DFT results

formula	space group	system	theory	remark	result
amorphous InGaZnO4 of low density (5.53 g/cm³)	-	O atom (bonded to 1 In and 2 Ga; 2.78 Å from the defect) at an O vacancy (charge 0; the missing O was bonded to 1 In, 2 Ga and 1 Zn; nearest metals Ga at 1.7 Å, Zn at 1.8 Å, In at 2.4 Å, Ga at 2.5 Å and Ga at 3.4 Å)	DFT (r2SCAN)	such values missed their lab check; a learned potential made the glass	quadrupole coupling C_Q of ¹⁷O 5.78 MHz; field-gradient asymmetry η 0.27
c-boron nitride	-	Cu interstitial (Cuᵢ), 1E20 defects/cc, defect charge -1, free-carrier scattering off	HSE06 (partly with r2SCAN force constants) + T-matrix and Boltzmann transport	the same calculation in r2SCAN missed its lab check on dopants that give free carriers; the defect's scattering is probably a little low; from a small supercell, whose images affect the defect strongly	mean phonon-defect scattering rate (3 THz) 1.5 ns⁻¹; mean phonon-defect scattering rate (4 THz) 9.2 ns⁻¹; mean phonon-defect scattering rate (6 THz) 380 ns⁻¹; mean phonon-defect scattering rate (8 THz) 200 ns⁻¹; mean phonon-defect scattering rate (12 THz) 210 ns⁻¹; mean phonon-defect scattering rate (16 THz) 190 ns⁻¹
α-quartz SiO2	P3221	B on Si's site next to interstitial Cu, charge -1, spin 1/2, about C2 symmetry, nucleus: Cu with 2 O at 2.07 Å and 1 Si at 2.34 Å, part of the defect and with the most spin	PBEsol on HSE06 geometries	transition-metal guests' couplings missed their lab check; this charge is never the stable one; much of the isotropic part may be the PAW potential's error; the orbital term is left out, and may be large	isotropic ⁶³Cu hyperfine coupling a 3349 MHz
0.5 ML O(3-fold hollow)/Mo(110)-(2×1)	-	C atom (in CH3; bonded to 3 H, and to 3 Mo of the surface) of reacted HfCp2Me2 (split into C11H13Hf (on O) and CH3 (on Mo)), surface concentration Γ = 0.89 nm⁻²	PBEsol ΔSCF on r2SCAN+rVV10 geometries	not checked against measurements; other products may be lower	core-level C 1s binding-energy shift (relative to C bonded to 3 H and Hf in gaseous HfCp2Me2, after adding the adsorbate-free surface's work function) 0.61 eV
Al,Y-codoped polar orthorhombic (Pca2_1) Hf₀.₅Zr₀.₅O₂ with Al on 6.25% and Y on 6.25% of the cation sites and compensating vacancies on 3.12% of the O sites	-	zero external stress, single Hf₁₄Zr₁₄Al₂Y₂O₆₂ SQS cell, concerted ferroelectric switching by O migration across the cation layers via Pbcm	r2SCAN+rVV10	this method missed its lab check; real films switch at far lower fields	intrinsic coercive field from the path's steepest slope (forward) 14.7 MV/cm; intrinsic coercive field from the path's steepest slope (backward) 16.1 MV/cm
gas-phase I⁺ formation via e⁻ + RhI → Rh + I⁺ + 2e⁻	-	-	CCSD(T)//ωB97X-D3(BJ)	not checked against measurements; includes a large, rough spin-orbit shift; a ground state's spin is unsure; an atom's spin-orbit lowering may be too small	thermochemical threshold energy at 0 K 12.83 eV
gaseous N,N'-diisopropyl-N'',N''-dimethylguanidine (Hguan)	-	C atom (bonded to 3 N), gas phase, single molecule	RPBE ΔSCF on r2SCAN+rVV10 geometries	-	core-level C 1s binding energy (from the vacuum level, calibrated to one measured line) 292.02 eV; core-level C 1s binding-energy shift (relative to C bonded to 4 H in gaseous CH4) 1.18 eV
3C-carborundum	-	H interstitial (Hᵢ), minimum-energy configuration at every charge state	hybrid DFT (HSE06)	not checked against measurements	transition level above valence band (+1/-1) 1.75 eV; pressure coefficient of the transition level's height above the valence band (+1/-1) 2 meV/GPa; pressure coefficient of the transition level's depth below the conduction band (+1/-1) -5 meV/GPa